Simulation summary

We ran DFT (PBEsol) on the V_In^{×} defect (site 1 of 2) in SnIn4Mg7 [No. 164] (48-atom cell) and found that its density of states N(E) averaged over approximately EF ± 0.4 eV is 0.376 states/eV per atom.